Crystal	Space group	System	Functional	Density of states within about 0.4 eV of the Fermi level [states/eV per atom]
gamma-AlTi	No. 123	Rh replacing Ti, on 1 of 16 sublattice sites	r2SCAN meta-GGA	0.802
ReMoS2Te2	No. 156	Nb replacing Re (site 1 of 2), on 1 of 6 sublattice sites	rVV10	0.449
Ru5Pt7	Cm	neutral Pt vacancy (site 4 of 7), 36-atom cell	r²SCAN+SOC	1.005
Bi2Ca4Sb	No. 122	-	SCAN	0.571